* polar orthorhombic (Pca21) ZrO2 with Ge on 9.38% of the cation sites, cell and ions relaxed to zero stress, single Zr29Ge3O64 SQS cell: r²SCAN+rVV10 (remark: the polar phase is strongly distorted) mean Z* of Ge 4.44 e, mean Z* of Zr 5.36 e, mean Z* of O -2.64 e
* Ta [Im-3m], Ir on Ta's site: LAK + defect scattering theory specific residual resistivity (dilute limit) 2.54 μΩ cm per at.%
* Al(CH3CH(CH2)CH3)2(dmap) adsorbed on Al-terminated θ-CuAl2(001), dmap: 1-dimethylamino-2-propoxide: detailed balance with unit sticking on rev-vdW-DF2 (remark: this method missed its lab check on binding energies) base-10 logarithm of the desorption rate constant in s⁻¹ at 200 °C 1.1, base-10 logarithm of the desorption rate constant in s⁻¹ at 300 °C 4.3, base-10 logarithm of the desorption rate constant in s⁻¹ at 400 °C 6.4
* interstitial N in a stack of orthorhombic Hf0.5Zr0.5O2 between TiN(111) electrodes with 5.6 more O per nm², 1.5 Å from the outermost atomic plane of the electrode at interface 1, 6.3×10¹³ cm⁻²: DFT-r2SCAN (remark: one site in one model; the defect moves or rebonds away from this site; not checked against measurements) ΔE_f at the gate-electrode Fermi level, N2 molecules as reference -2.99 eV
* α-cristobalite SiO2(101) with 4.9 Q³ silanols/nm², C atom (in C7H20HfN3; bonded to 3 H and C; one of 2 alike) of the adsorbed product of the step O-Hf(NEtMe)3* + MeNH2 → O-Hf(NHMe)(NEtMe)2* + HNEtMe (earlier: Hf(NEtMe)4 binds at O-H and loses NEtMe as HNEtMe), areal coverage of 0.61 per square nanometer: HSE06 ΔSCF on r²SCAN+rVV10 geometries (remark: its lab check passed, but had no case like this; the product may have lower forms) C 1s core-electron binding energy (CEBE) from the adsorbate-free substrate's vacuum level on a scale anchored to one measured line 289.76 eV
* monoclinic HfO2 [P21/c], Cd on Hf's site, net spin 0 μB at charge 0 and 1 μB at charge -1: DD-r²SCAN (remark: a lower electronic state was found; one charge is never the lowest (negative U); one vibration describes it poorly; from an extrapolated curve; such barriers missed their lab check, and real ones can be far lower) nonradiative electron capture barrier in the Marcus approximation, charge state 0 before capture 0.15 eV
* isolated neutral Mg–Zr atom pair, lowest state found, φ defined by V(r) = (Z_1Z_2e²/4πε_0r)φ(r): scalar-relativistic r²SCAN (remark: not checked against measurements; r2SCAN's free Zr atom has a configuration that isn't the lowest in CCSD(T)) V(r)/[Z₁Z₂e²/(4πε₀r)] at a separation of 2.6 Å -0.000144
* an O vacancy holding one H in amorphous In-Ga-Zn oxide (In:Ga:Zn = 2:1:3), mean over sites: DFT-HSE06 (remark: a learned potential made the glass; not checked against measurements; in r2SCAN it would probably ionise first at some sites) lowest E_m for one H jump from metal to metal, charge +1 1.75 eV, lowest elementary-step barrier for H leaving a metal to become a hydroxyl, charge +1 1.29 eV
* aqueous reaction with reactants NH2OH and Si2H6 and products SiH3(ONH2) and SiH4, solutes in molecular (undissociated) form, 1 M in pure water, implicit solvation only: LC-ωPBE-D3(BJ)/SMD//B3LYP-D4 (remark: checked against only a few measurements) free-energy change ΔG from reactants to products at 25 °C -59.0 kJ mol⁻¹
* vacancy-compensated Sm-doped Pca2₁ ZrO2, Sm on 18.8% of cation sites and vacancies on 4.69% of O sites, cell and ions relaxed to zero stress, single Zr26Sm6O61 SQS cell: r²SCAN+rVV10 (remark: the polar phase is strongly distorted) calculated density 6.258 g/cm³, effective frequency of the polar lattice vibrations 254 cm⁻¹
* fluorinated wurtzite ZnO (10-10) surface with an F coverage of 11.9 nm⁻², ligand transfer F* + SiHCl(CH3)2 → H* + SiFCl(CH3)2, which hands H to a top Zn atom (originally bonded to 4 F and 1 O), surface unit cell of 1.34 nm²: r²SCAN+rVV10 (remark: other bonds change too; the surface is metastable, as it has a lower form) d(H–Zn) of the new bond in the product 1.57 angstrom
* adsorbate-free Ru (0001) facet, surface Ru atom (bonded to 9 Ru, and to Br of the adsorbate; level with the adsorbate-free surface's top heavy atom; one of 9 alike) beside reacted SiBr4 (split into BrSi (on Ru) and 3 × Br (on Ru)), areal coverage of 0.99 per square nanometer: PBEsol ΔSCF on r²SCAN+rVV10 geometries (remark: its lab check passed, but had no case like this; other products may be lower) Ru 3d5/2 binding energy (referenced to the Fermi level, calibrated to one measured line) 279.77 eV, Ru 3d5/2 CLS relative to the substrate component -0.22 eV
* cluster of 6 Ag atoms on a WSe2 monolayer, adsorption only, no surface reaction: HSE06+D3(BJ)//r²SCAN+rVV10 (remark: the same calculation in r2SCAN+rVV10 missed its lab check; the flat form isn't level) energy of the heaped or upright form less the flat-lying form -0.17 eV
* otherwise H-covered Si(001)-2×1, reaction SiH2Br2(g) → SiH2Br* + Br* (dissociative adsorption) at the two atoms of one dimer (bare Si and bare Si), 2.36 nm² cell: transition-state theory on rev-vdW-DF2//r²SCAN+rVV10 (remark: r2SCAN+rVV10 missed its lab check on barriers) log10 of the pseudo-first-order rate constant (s⁻¹) for reaction of a free site with the gas at 1 Torr and 400 °C 4.0, log10 of the pseudo-first-order rate constant (s⁻¹) for reaction of a free site with the gas at 1 Torr and 600 °C 3.3, log10 of the pseudo-first-order rate constant (s⁻¹) for reaction of a free site with the gas at 1 Torr and 800 °C 2.9, log10 of the pseudo-first-order rate constant (s⁻¹) for reaction of a free site with the gas at 1 Torr and 1000 °C 2.7
* gas-phase dissociative ionization e⁻ + AlMe2(SMe) → AlMe2 + SMe⁺ + 2 e⁻: B2GP-PLYP-D3(BJ)//ωB97X-D3(BJ) (remark: not checked against measurements) thermodynamic threshold (T = 0 K) 13.03 eV
* gaseous SiFBr2I, name: dibromofluoroiodosilane: B2GP-PLYP-D3(BJ)//ωB97X-D3(BJ) (remark: not checked against measurements) adiabatic electron affinity (EA_a) 1.27 eV, vertical detachment energy of the anion 2.71 eV